DFT results

| Crystal | Symmetry | Case | Theory | Total spin population on the C atoms [electrons] | Total spin population on the Si atoms [electrons] | Total spin population on the W atoms [electrons] |
|---|---|---|---|---|---|---|
| 4H-SiC | P63mc | W on Si's site, 4H polytype, charge +1, spin 1/2, on the quasi-cubic site of Si, about Cs symmetry | hybrid DFT (HSE06) | 0.13 | 0.16 | 0.71 |